Computed values

formula; symmetry; functional; result
MgCd5Cl12; C2/m; r2SCAN + SOC; "energy separation of the spin-split valence bands 0.00 meV; linear spin-splitting coefficient for holes 0.00 eV Å; spin splitting ΔCB 0.00 meV; SOC-induced spin-splitting parameter α (conduction band) 0.00 eV Å"
Yb(BH4)2; P42/m; r2SCAN + SOC; "energy separation of the spin-split valence bands 0.00 meV; linear spin-splitting coefficient for holes 0.00 eV Å; spin splitting ΔCB 0.00 meV; SOC-induced spin-splitting parameter α (conduction band) 0.00 eV Å"
Li6NI2Br; I4/m; r2SCAN + SOC; "energy separation of the spin-split valence bands 0.00 meV; linear spin-splitting coefficient for holes 0.00 eV Å; spin splitting ΔCB 0.00 meV; SOC-induced spin-splitting parameter α (conduction band) 0.00 eV Å"
V2BaO2F8; P-1, no. 2; r2SCAN + SOC; "energy separation of the spin-split valence bands 0.00 meV; linear spin-splitting coefficient for holes 0.00 eV Å; spin splitting ΔCB 0.00 meV; SOC-induced spin-splitting parameter α (conduction band) 0.00 eV Å"
Co2O3; Pbcn, no. 60; r2SCAN + SOC; "energy separation of the spin-split valence bands 0.00 meV; linear spin-splitting coefficient for holes 0.00 eV Å; spin splitting ΔCB 0.00 meV; SOC-induced spin-splitting parameter α (conduction band) 0.00 eV Å"
Ag2NaSbCl8; P-1, no. 2; r2SCAN + SOC; "energy separation of the spin-split valence bands 0.00 meV; linear spin-splitting coefficient for holes 0.00 eV Å; spin splitting ΔCB 0.00 meV; SOC-induced spin-splitting parameter α (conduction band) 0.00 eV Å"
Mg2PSe; R3m, no. 160; r2SCAN + SOC; "energy separation of the spin-split valence bands 0.00 meV; spin splitting ΔCB 0.00 meV"
RbK3Te2O6; P-3, no. 147; r2SCAN + SOC; "energy separation of the spin-split valence bands 0.00 meV; linear spin-splitting coefficient for holes 0.00 eV Å; spin splitting ΔCB 0.00 meV; SOC-induced spin-splitting parameter α (conduction band) 0.00 eV Å"
GeSi2S6; C2/c, no. 15; r2SCAN + SOC; "energy separation of the spin-split valence bands 0.00 meV; linear spin-splitting coefficient for holes 0.00 eV Å; spin splitting ΔCB 0.00 meV; SOC-induced spin-splitting parameter α (conduction band) 0.00 eV Å"
C6H16N6O6; P21/c, no. 14; r2SCAN + SOC; "energy separation of the spin-split valence bands 0.00 meV; linear spin-splitting coefficient for holes 0.00 eV Å; spin splitting ΔCB 0.00 meV; SOC-induced spin-splitting parameter α (conduction band) 0.00 eV Å"
HgIn2SnI4; C2/m; r2SCAN + SOC; "energy separation of the spin-split valence bands 0.00 meV; linear spin-splitting coefficient for holes 0.00 eV Å; spin splitting ΔCB 0.00 meV; SOC-induced spin-splitting parameter α (conduction band) 0.00 eV Å"
Y2OC2N4; C2/c, no. 15; r2SCAN + SOC; "energy separation of the spin-split valence bands 0.00 meV; linear spin-splitting coefficient for holes 0.00 eV Å; spin splitting ΔCB 0.00 meV; SOC-induced spin-splitting parameter α (conduction band) 0.00 eV Å"
TlCsGeF6; P312, no. 149; r2SCAN + SOC; "energy separation of the spin-split valence bands 7 meV; spin splitting ΔCB 0.00 meV"
C14H10S5; P-1, no. 2; r2SCAN + SOC; "energy separation of the spin-split valence bands 0.00 meV; linear spin-splitting coefficient for holes 0.00 eV Å; spin splitting ΔCB 0.00 meV; SOC-induced spin-splitting parameter α (conduction band) 0.00 eV Å"
Zn3MgO4; Pmn21, no. 31; r2SCAN + SOC; "energy separation of the spin-split valence bands 0.00 meV; spin splitting ΔCB 0.00 meV"
K2AsS3; C2/m, no. 12; r2SCAN + SOC; "energy separation of the spin-split valence bands 0.00 meV; linear spin-splitting coefficient for holes 0.00 eV Å; spin splitting ΔCB 0.00 meV; SOC-induced spin-splitting parameter α (conduction band) 0.00 eV Å"
BaLaAgTeS2; Cmcm; r2SCAN + SOC; "energy separation of the spin-split valence bands 0.00 meV; linear spin-splitting coefficient for holes 0.00 eV Å; spin splitting ΔCB 0.00 meV; SOC-induced spin-splitting parameter α (conduction band) 0.00 eV Å"
Ga2InCsCl8; P-3, no. 147; r2SCAN + SOC; "energy separation of the spin-split valence bands 0.00 meV; linear spin-splitting coefficient for holes 0.00 eV Å; spin splitting ΔCB 0.00 meV; SOC-induced spin-splitting parameter α (conduction band) 0.00 eV Å"
SnHgAg2TeS3; Cm, no. 8; r2SCAN + SOC; "energy separation of the spin-split valence bands 25 meV; spin splitting ΔCB 45 meV; SOC-induced spin-splitting parameter α (conduction band) 2.0 eV Å"
BiSe2; C2/m, no. 12; r2SCAN + SOC; "energy separation of the spin-split valence bands 0.00 meV; linear spin-splitting coefficient for holes 0.00 eV Å; spin splitting ΔCB 0.00 meV; SOC-induced spin-splitting parameter α (conduction band) 0.00 eV Å"
Cs5SiAs3; Pnma, no. 62; r2SCAN + SOC; "energy separation of the spin-split valence bands 0.00 meV; linear spin-splitting coefficient for holes 0.00 eV Å; spin splitting ΔCB 0.00 meV; SOC-induced spin-splitting parameter α (conduction band) 0.00 eV Å"
Sn2Ba3; P43212, no. 96; r2SCAN + SOC; "energy separation of the spin-split valence bands 17 meV; spin splitting ΔCB 18 meV"
B2O3; P212121, no. 19; r2SCAN + SOC; "energy separation of the spin-split valence bands 0.00 meV; spin splitting ΔCB 0.00 meV"
Al2TeO6; Pnnm; r2SCAN + SOC; "energy separation of the spin-split valence bands 0.00 meV; linear spin-splitting coefficient for holes 0.00 eV Å; spin splitting ΔCB 0.00 meV; SOC-induced spin-splitting parameter α (conduction band) 0.00 eV Å"